HSE06 on r2SCAN geometries run on amorphous oxide of In and Zn in the atomic ratio 1:2, O atom (bonded to 1 In and 3 Zn; to 2 In and 2 Zn without the defect; 2.45 Å from the defect) at an O vacancy holding two H (charge +2; as one H on metal and a hydroxyl; the missing O was bonded to 1 In and 3 Zn; nearest metals Zn at 1.9 Å, Zn at 2.0 Å, In at 2.2 Å, Zn at 2.2 Å and Zn at 2.8 Å) (remark: such values missed their lab check; a learned potential made the glass) finished: ¹⁷O quadrupole coupling C_Q (eQV_zz/h) = -2.35 MHz
r²SCAN run on amorphous In-Ga oxide (In:Ga = 1:2), O atom (bonded to 1 In and 2 Ga; 2.91 Å from the defect) at interstitial H (charge +1; as a hydroxyl; nearest metals Ga at 2.3 Å, Ga at 2.5 Å, Ga at 2.6 Å, In at 2.8 Å and In at 2.9 Å) (remark: such values missed their lab check; a learned potential made the glass) finished: ¹⁷O quadrupole coupling C_Q (eQV_zz/h) = 5.97 MHz, electric field gradient asymmetry parameter = 0.27
HSE06 on r2SCAN geometries run on amorphous In-Ga-Zn-O (In:Ga:Zn = 3:2:1), O atom (bonded to 2 In and 2 Ga; to 2 In and 1 Ga without the defect; 3.13 Å from the defect) at an O vacancy holding one H (charge -1; as H on metal; the missing O was bonded to 2 In, 1 Ga and 1 Zn; nearest metals Zn at 1.8 Å, Ga at 2.0 Å, In at 2.2 Å, In at 2.6 Å and In at 3.3 Å) (remark: such values missed their lab check; a learned potential made the glass; it may ionize in a larger cell; metals trap two of the electrons, and in HSE06 such forms are almost never as stable as charge +1; includes a lasting rearrangement of the glass) finished: ¹⁷O quadrupole coupling C_Q (eQV_zz/h) = 1.58 MHz
r²SCAN run on amorphous In-Ga-Zn-O (In:Ga:Zn = 1:3:6), O atom (of a hydroxyl; neighbours Ga at 1.92 Å (which has 3 O), Zn at 2.09 Å (4 O), Zn at 2.11 Å (4 O); H at 0.984 Å; 0.98 Å from the defect) at an O vacancy holding two H (charge +2; as one H on metal and a hydroxyl; the missing O was bonded to 1 Ga and 3 Zn; nearest metals Ga at 1.6 Å, Zn at 2.1 Å, Zn at 2.1 Å, Zn at 2.6 Å and In at 3.4 Å) (remark: such values missed their lab check; a learned potential made the glass) finished: ¹⁷O quadrupole coupling C_Q (eQV_zz/h) = -5.09 MHz, electric field gradient asymmetry parameter = 0.50
HSE06 on r2SCAN geometries run on amorphous In-Ga-Zn oxide (In:Ga:Zn = 3:1:2), O atom (bonded to 3 In and 1 Zn; 3.22 Å from the defect) at an O vacancy with one H 2.1 Å away (charge -1; as H on metal; the missing O was bonded to 3 In; the metals nearest to the vacant site are In at 1.8 Å, In at 2.1 Å, In at 2.5 Å, In at 3.7 Å and In at 3.7 Å) (remark: such values missed their lab check; a learned potential made the glass; the structure isn't a minimum in HSE06; it may ionize in a larger cell; metals trap two of the electrons, and in HSE06 such forms are almost never as stable as charge +1) finished: ¹⁷O quadrupole coupling C_Q (eQV_zz/h) = 2.04 MHz
HSE06 on r2SCAN geometries run on amorphous In-Ga-Zn-O (In:Ga:Zn = 3:1:1), O atom (bonded to 2 In and 2 Zn; 3.19 Å from the defect) at interstitial H (charge -1; as H on metal; nearest metals Zn at 1.6 Å, Ga at 1.8 Å, In at 3.1 Å, In at 3.3 Å and In at 3.3 Å) (remark: such values missed their lab check; a learned potential made the glass; usually not the lowest form at this charge; the sign means little, as η is near 1) finished: ¹⁷O quadrupole coupling C_Q (eQV_zz/h) = -3.30 MHz
HSE06 on r2SCAN geometries run on amorphous oxide of In and Zn in the atomic ratio 2:1, O atom (bonded to 3 In; to 3 In and 1 Zn without the defect; 2.67 Å from the defect) at an O vacancy holding two H (charge 0; as two H on metals; the missing O was bonded to 4 In; nearest metals In at 2.1 Å, In at 2.3 Å, In at 2.4 Å, In at 2.8 Å and Zn at 3.7 Å) (remark: such values missed their lab check; a learned potential made the glass) finished: ¹⁷O quadrupole coupling C_Q (eQV_zz/h) = 5.08 MHz
HSE06 on r2SCAN geometries run on amorphous oxide of Ga and Zn in the atomic ratio 1:1, O atom (bonded to 2 Ga and 1 Zn; 3.05 Å from the defect) at an O vacancy (charge 0; the missing O was bonded to 1 Ga and 3 Zn; nearest metals Zn at 1.6 Å, Zn at 1.6 Å, Zn at 1.9 Å, Ga at 2.2 Å and Ga at 3.2 Å) (remark: such values missed their lab check; a learned potential made the glass) finished: ¹⁷O quadrupole coupling C_Q (eQV_zz/h) = 5.18 MHz